Calculated properties

Al1 Cr1 O4 Zn1 [P4_122, tetragonal], temperature: 300 / Boltzmann equation in r2SCAN+U (remark: without scattering by spins) / mean phonon thermal conductivity κ_ph at 300 K calculated using r2SCAN with a Hubbard U correction: 30.71 W m-1 K-1 / minimum over directions of the lattice thermal conductivity κ_l at 300 K from Boltzmann transport using r2SCAN with a Hubbard U correction: 30.55 W m-1 K-1 / ratio of maximum to minimum directional lattice thermal conductivity at 300 K from the Boltzmann transport equation with r2SCAN+U: 1.01
Cu1 Np1 Te2 [P2_1/c, monoclinic] / HSE06 / calculated smallest direct band-gap energy E_g,dir: 0.95 eV